Calculated properties

Q: What does B3LYP-D4/C-PCM give for the second transition state in the aqueous cleavage of the Ga-O bond of Ga(OH)2(H2O)-OZn(OH)(H2O)2 (a cluster model of an oxide of In, Ga, Zn or Sn, such as IGZO or ITO) by HF2⁻ (3 further explicit waters, etchant at 1 mol/L, a path on which the metal first binds the new group; at this point: Ga-O breaks)?
A: The gallium–oxygen separation along the bond to the leaving group is 2.681 angstrom and the imaginary frequency (absolute value) is 88 cm^-1.

Q: What does binary-encounter-Bethe (BEB) theory on Hartree-Fock orbitals with an ωB97M-V threshold give for gaseous MoBr3 (name: molybdenum tribromide) (remark: not checked against measurements; Hartree-Fock's electronic state may differ from DFT's)?
A: The total electron-impact ionization cross section at 10 eV is 0.168 Å², the total electron-impact ionization cross section at 12 eV is 0.583 Å², the total electron-impact ionization cross section at 15 eV is 3.00 Å², the total electron-impact ionization cross section at 20 eV is 7.21 Å², the total electron-impact ionization cross section at 30 eV is 12.0 Å² and the total electron-impact ionization cross section at 50 eV is 15.4 Å².

Q: What does DLPNO-CCSD(T)/CBS//B3LYP-D4 plus ωB97M-V/SMD solvation give for the breaking of the Si-N bond by HF2⁻(aq) in SiN_x modeled as the cluster SiF3-N(SiH3)2 (3 further explicit waters, etchant at 1 mol/L, associative path) (remark: this method missed its lab check; in ωB97M-V/SMD it lies below a neighboring minimum, so is no barrier from that side)?
A: The ΔG_TS1 referenced to the separate reactants (Si–F bond making and H transfer, T = 25 °C) is 31.0 kJ/mol.

Task: estimate the HSE06 on r²SCAN geometries result for the (110) antiphase boundary in cubic zinc(II) selenide (ZnSe) in F-43m, no. 216 (after sliding sideways from the ideal structure, under 3% compressive strain along the plane's normal, counting the work against that constant stress, repeated every 30 Å) (remark: not checked against measurements).
Answer: calculated band gap reduction 1.097 eV, VBM shift relative to the perfect crystal 0.782 eV, E_CBM − E_CBM(perfect crystal) -0.315 eV and calculated band gap of the perfect crystal 2.417 eV

Q: What does ωB97M-V//ωB97X-D3(BJ) give for gaseous Ru(CO)3(tBu-dad) (name: tricarbonyl(1,4-di-tert-butyl-1,4-diazabutadiene)ruthenium)?
A: The contribution of ruthenium 4d atomic orbitals to the molecular orbital that loses an electron on vertical ionization is 37 %, the contribution of carbon 2p atomic orbitals to the molecular orbital that loses an electron on vertical ionization is 28 %, the contribution of carbon 2s atomic orbitals to the molecular orbital that loses an electron on vertical ionization is 10 %, the contribution of nitrogen 2p atomic orbitals to the molecular orbital that loses an electron on vertical ionization is 9 %, the contribution of oxygen 2p atomic orbitals to the molecular orbital that loses an electron on vertical ionization is 7 % and the proportion of the orbital losing an electron on vertical ionization that is not described by the free atoms' occupied shells is 7 %.

Q: What does r2SCAN give for an O atom (bonded to 2 Ga and 2 Zn at 1.90 to 2.14 Å) in amorphous In-Ga-Zn oxide (In:Ga:Zn = 1:2:1) (defect-free, quenched sample 2) (remark: such values missed their lab check; a learned potential made the glass)?
A: The ¹⁷O quadrupole coupling constant (C_Q) is -2.81 MHz and the electric-field-gradient (EFG) asymmetry η is 0.66.

Task: estimate the r2SCAN result for a substitutional Rh impurity at the Ga site (RhGa) in β-gallia (in its lowest form at each charge) (remark: one charge would lose its carrier to a band; not checked against measurements).
Answer: (+2/+1) level relative to the valence band maximum -0.07 eV, pressure coefficient of ε(+2/+1) − EV -3 meV/GPa and pressure coefficient of EC − ε(+2/+1) 48 meV/GPa

Task: estimate the PBE0-D3(BJ) result for gaseous TiCl3(hfac) (hfac: hexafluoroacetylacetonato).
Answer: shortest Ti-Cl bond in the coordination sphere of the central atom 2.181 angstrom, maximum Ti-Cl distance between the central atom and its ligands 2.196 angstrom, shortest Ti-O bond in the coordination sphere of the central atom 1.946 angstrom, maximum Ti-O distance between the central atom and its ligands 2.076 angstrom, q_IAO of the central Ti 1.30 e and QTAIM atomic charge q(Ti) at the central atom 2.18 e

Task: estimate the scalar-relativistic PBE0 result for an isolated pair of neutral V and Pd atoms (lowest electronic state found, head-on collision, by centre-of-mass energy) (remark: not checked against measurements).
Answer: minimum internuclear distance at a collision energy of 1000 eV 0.598 angstrom and minimum internuclear distance at a collision energy of 3000 eV 0.414 angstrom

Q: What does transition-state theory on r²SCAN+rVV10 give for the reaction Si-CH3 + NH3 → Si-NH2 + CH4 of one molecule with one Si-CH3 bond in organosilicate glass (SiCOH) with one methyl group to each Si (modelled as Si22C22O33H66) (at one 1.84 Å bond picked as typical, with the attacked Si bonded to 3 O and 1 C, and the leaving C to 3 H and 1 Si at angles of 109°, 111° and 113° to the bond) (remark: not checked against measurements; the glass is a bond-switching model; other bonds change too; may be several orders of magnitude too high; no tunnelling or back reaction)?
A: The log10 of the number of reactions per bond per second at 25 °C when equilibrated with the gas at 1 bar is -31.8.

Q: What does r²SCAN-D4//ωB97X-D3(BJ) give for the gas-phase ion-pair formation e⁻ + SiMe2(OH)2 → SiMe(OH)2⁺ + CH3⁻ + e⁻ (remark: not checked against measurements)?
A: The Eth (thermochemical, 0 K) is 10.29 eV.

Q: What does transition-state theory on rev-vdW-DF2//r²SCAN+rVV10 give for the reaction tBuCOOH → O2CtBu* + H* (by O-H scission; tBuCOOH = pivalic acid) on clean (0001) facet of Ru (1.01 nm² cell, gas at 10 Pa) (remark: this method missed its lab check on sticking probabilities; assumes that the H is carried off)?
A: The lg(r_net / s⁻¹) per site, competing pathways excluded, T = 150 °C is 4.4, the lg(r_net / s⁻¹) per site, competing pathways excluded, T = 250 °C is 4.4, the lg(r_net / s⁻¹) per site, competing pathways excluded, T = 350 °C is 4.3 and the lg(r_net / s⁻¹) per site, competing pathways excluded, T = 450 °C is 4.2.

Task: estimate the transition-state theory on rev-vdW-DF2//r²SCAN+rVV10 result for the reaction [C2H3O2]* + Zr(NMe2)4 → NMe2* + [C2H3O2]Zr(NMe2)3* (Zr(NMe2)4 = tetrakis(dimethylamido)zirconium) at a full inhibitor layer of acetic acid (bound by AcOH → C2H3O2* + ½ H2; 5.6 per nm²), less one molecule per cell, on bare (100) face of TiN (1.78 nm² cell, gas at 10 Pa) (remark: not checked against measurements; from a constrained structure, not a true saddle; its electronic state is in doubt; the product can fall back, so it assumes a further step that takes 1 s; the top may be a constrained point on the way into the layer; with estimated vibrations).
Answer: lg(r_net / s⁻¹) per site, competing pathways excluded, T = 150 °C -18.2, lg(r_net / s⁻¹) per site, competing pathways excluded, T = 250 °C -18.7 and lg(r_net / s⁻¹) per site, competing pathways excluded, T = 350 °C -19.0

Task: estimate the r2SCAN result for an H atom (neighbours Zn at 1.61 Å (which has 3 O), In at 1.82 Å (4 O); nearest O at 2.25 and 2.49 Å) at interstitial H (charge -1; as H on metal; nearest metals Zn at 1.6 Å, In at 1.8 Å, In at 3.0 Å, Ga at 3.2 Å and In at 3.2 Å) in a-In–Ga–Zn–O with cation ratio In:Ga:Zn = 4:1:1 (remark: such values missed their lab check, which had only other elements; a learned potential made the glass; usually not the lowest form at this charge).
Answer: ²H NMR quadrupolar coupling parameter C_Q 0.062 MHz and electric-field-gradient (EFG) asymmetry η 0.62

Q: What does HSE06 give for Zn on Mo's site in 3R-MoS2 in R3m (remark: a charge may not be stable)?
A: The (-2/-3) level relative to the valence band maximum is 1.30 eV and the (-2/-3) level's depth below the conduction band minimum is 0.03 eV.

Task: estimate the HSE06 result for Ni on Ga's site in zinc-blende GaAs in F-43m (with the pure elements as reservoirs) (remark: a hybrid suits this metal reservoir poorly; not checked against measurements).
Answer: formation energy ΔEf with the Fermi level at the center of the bandgap 1.15 eV, most stable charge state with the Fermi level at midgap -1 e, ΔEf(q = 0) with the Fermi energy at the VBM 1.47 eV, ΔEf(q = -1) with the Fermi energy at the VBM 1.83 eV and ΔEf(q = -2) with the Fermi energy at the VBM 3.09 eV